c-SrTiO3:Ta (Pm-3m) with Ta_Ti on 12.5% of Ti sites, 2.1×10²¹ cm⁻³, non-SOC calculation, ordered array of neutral impurities, host at its undoped r2SCAN lattice constants by TASK on r2SCAN geometries (remark: not checked against measurements; forms that distort the whole host were lower) → Fermi level relative to the conduction band minimum of the undoped host at the same electron concentration with a jellium background 0.210 eV
I-doped β-Ga2O3 (C2/m, 5.56% of O sites substituted, 3.2×10²¹ cm⁻³), periodic neutral dopants, site beside 3 Ga (1 of them tetrahedral), r2SCAN lattice of the undoped material, SOC not included by TASK on r2SCAN geometries (remark: not checked against measurements) → Fermi level relative to the conduction band minimum of the undoped host at the same electron concentration with a jellium background 1.837 eV
C-substituted InN (P63mc, In-site dopant fraction 2.78%, dopant density 8.9×10²⁰ cm⁻³), q = 0 dopants in a periodic supercell, undoped-host r2SCAN lattice parameters, site symmetry C_s, scalar-relativistic by r2SCAN (remark: not checked against measurements) → E_F relative to the CB edge (undoped host, rigid bands, equal number of added electrons) 1.582 eV, N(E_F) of the undoped host with rigid bands filled to the same electron concentration 1.7e+21 per eV per cm³
ZnTe (F-43m) with I on 6.25% of the Te sites (1.1×10²¹ cm⁻³), periodic array of neutral dopants, at the undoped r2SCAN+rVV10 lattice, no spin-orbit coupling by TASK on r2SCAN geometries (remark: not checked against measurements; the sampled k-points may miss some valleys) → Fermi level relative to the conduction band minimum of the undoped host at the same electron concentration with a jellium background 0.592 eV